Simulation summary

| Formula | Space group | Case | Theory | Remark | Result | measured |
|---|---|---|---|---|---|---|
| Ag2Ni3Sn2 | C2/m | (001) surface, 10.0 Å film | GGA-PBE | - | work function 4.01 eV | - |
| Al₅BP₆ | P31m | - | GGA-PBE | - | density 2.400 g/cm³; mean distance to the nearest neighbour 2.217 Å; lattice constant a 6.536 Å; lattice constant c 6.202 Å; mean distance from B to its 4 nearest neighbours 2.029 Å; mean distance from Al to its 4 nearest neighbours 2.382 Å | - |
| Bi₄S₄ICl₃ | Pm | - | PBE+D3(BJ) | - | hole mass (harmonic mean over directions) 0.715 m_e; energy of mixing from BiSCl and BiSI in the Pnma structure 7.749 meV/atom | - |
| Ta2Sn4S10TeSe | - | sheet | GGA-PBEsol | - | mean distance to the nearest neighbour 2.493 Å; height between the outermost atoms 3.319 Å; lattice constant a 6.435 Å; lattice constant b 11.06 Å; mean distance from Se to its 3 nearest neighbours 2.690 Å; mean distance from Te to its 3 nearest neighbours 2.882 Å | - |
| Sc₂Ge₂Se₅ | P3̄m1 | atomically thin sheet, 2 layers | r²SCAN | - | computed smallest direct gap 1.064 eV | - |
| chalcopyrite cadmium germanium diarsenide | I4̄2d | - | GGA-PBEsol | - | volume 25.0 Å³ per atom | - |
| ferroelectric lithium metaniobate | R3c | neutral V(Li) center, 40-atom cell | GGA-PBE | - | net spin moment of the cell 1 μB; largest spin moment on one atom 0.094 μB | - |
| monoclinic indium(II) selenide | - | atomically thin sheet, 2 layers | PBE+D3(BJ) | - | cleavage energy 0.51 J/m² | - |
| TaSiC₂(101̄0) surface | P6₃mc | 13.9 Å film | GGA-PBEsol | doubtful: it includes the strain energy of another functional's geometry | surface energy 1.87 J/m² | - |
| AlGaInP₃(010) surface | Cm | 8.0 Å film | HSE06@PBE | - | computed band gap 2.16 eV | - |
| Ni₇PdGe₄Si₄ | Pm | In(Ge) center (site 2 of 4), 25% In | GGA-PBE | - | density of states within about 0.4 eV of the Fermi level 0.313 states/eV per atom | - |
| MnCaSi | P4/nmm | Ga(Si) center, 1 in 8 | GGA-PBE | - | density of states within about 0.4 eV of the Fermi level 0.750 states/eV per atom; spin polarisation near the Fermi level -21.61 %; net spin moment of the cell 15.96 μB; largest spin moment on one atom 2.292 μB | - |
| rock-salt ScBi | Fm-3m | - | revPBE | - | density of states within about 0.2 eV of the Fermi level 0.192 states/eV per atom; mean Fermi velocity 6.468 10⁵ m/s | - |
| In2Ga3PAs4 | R3m | (11-20) surface, 8.2 Å film | GGA-PBEsol | - | ionization potential 5.03 eV | - |
| B2 RuTi | Pm3̄m | neutral Ti(Ru) center, 32-atom cell | GGA-PBE | - | density of states within about 0.4 eV of the Fermi level 0.483 states/eV per atom | - |
| InAl₅N₆ | P2/m | neutral V(Al) center (site 3 of 3), 24-atom cell, from the pure elements | LDA | doubtful: it includes the strain energy of another functional's geometry | formation energy 8.01 eV | - |
| β-elemental tin(100) surface | I4₁/amd | 14.8 Å film | GGA-PBEsol | - | density of states within about 0.4 eV of the Fermi level 0.608 states/eV per atom | - |
| A-type lanthanum sesquioxide | - | - | HSE06 | - | computed band gap 5.37 eV | band gap = 6.0 eV (approximate) |
| Ni3Sn2Sb2 | C2/m | - | vdW-DF-cx | doubtful: it includes the strain energy of another functional's geometry | formation energy -0.10 eV per atom | - |
| WTaSi₄ | Cmmm | neutral Si(W) center, 36-atom cell, from the pure elements | PET-OMAD-S (machine-learned potential) | - | formation energy 3.38 eV | - |
| MoN (molybdenum mononitride) | P6₃/mmc | neutral Nᵢ center, 32-atom cell, N-rich | LDA | doubtful: it includes the strain energy of another functional's geometry | formation energy 2.31 eV | - |
| Ga2CS | R3m | neutral Ga vacancy (4-fold site), 28-atom cell | LDA | - | largest shift of a host atom 0.325 Å | - |
| Al₂Co(112̄0) surface | P3̄m1 | 4.1 Å film | CHGNet 0.3.0 (machine-learned potential) | - | surface energy 1.36 J/m² | - |
| Cd₃Se₂Te | P3̄m1 | Bi(Te) center, 1 in 4 | GGA-PBE | - | density of states within about 0.4 eV of the Fermi level 0.256 states/eV per atom | - |
| SnSe2 | - | Br substituting for Se in a sheet, 12.5% Br | GGA-PBE | - | height between the outermost atoms 3.461 Å; mean distance from the doped site to its 3 nearest neighbours 2.967 Å; change in area per atom 1.867 % | - |
| YCl (yttrium monochloride) | - | atomically thin sheet | rSCAN | - | work function 4.68 eV | - |
| ordered Cd₀.₂Hg₀.₈Se(100) surface | I4̄m2 | 8.9 Å film | AM05 | - | ionization potential 5.49 eV | - |
| InSc₂YN₄(100) surface | I4̄m2 | 6.9 Å film | PET-OMat-S (machine-learned potential) | - | surface energy 0.91 J/m² | - |
| GaAlAsSb | P3m1 | (11-20) surface, 6.2 Å film | GGA-PBE | - | ionization potential 5.04 eV | - |
| Sb₂Se₃ (diantimony triselenide) | Pnma | neutral Sb(Se) center (3-fold site), 40-atom cell | PBE+D3(BJ) | - | mean outward shift of the defect site's first shell of neighbours 0.006 Å; largest shift of a host atom 0.157 Å | - |
| K₂MoO₄ (potassium orthomolybdate) | P1̄ | Ba(K) center (site 2 of 2), 1 in 8 | vdW-DF-C09 | - | net spin moment of the cell 0.977 μB; largest spin moment on one atom 0.579 μB | - |
| Al₂BP₃ | I4̄m2 | neutral Pᵢ center, 30-atom cell, from the pure elements | PET-OMat-S (machine-learned potential) | - | formation energy 0.49 eV | - |